DFT results

## Tl2InPuBr8 (P2/m)
r2SCAN+rVV10 results
calculated band gap: 1.05 eV

## Y₂Co₅B₂ (Cmcm, #63)
r2SCAN results
calculated band gap: 0.00 eV